First-principles data

r2SCAN gives ZnCN2 in I-42d (at 4 GPa) (remark: without LO-TO splitting) an ω_max(Γ) of 2142 cm^-1.
PBEsol gives Ca2CO4 in Pnma, orthorhombic (on the lattice of Ca2SiO4) (remark: without LO-TO splitting) an ω_max(Γ) of 963 cm^-1.
PBE0 predicts that Mg2ZnCdHf2O8 in Imm2 (remark: without LO-TO splitting) has an ω_max(Γ) of 702 cm^-1.
HSE06 gives marcasite-type RuN2 (remark: without LO-TO splitting) an ω_max(Γ) of 1069 cm^-1.